First-principles data

crystal  symmetry  functional  remark  mixing energy relative to Ca$_2$CuO$_3$ and Ca$_2$CuS$_3$ in the Immm structure [meV/atom]
Ca$_4$Cu$_2$S$_3$O$_3$  C2  DFT-PBEsol  doubtful: the cell and its end members may not have kept one structure  86.13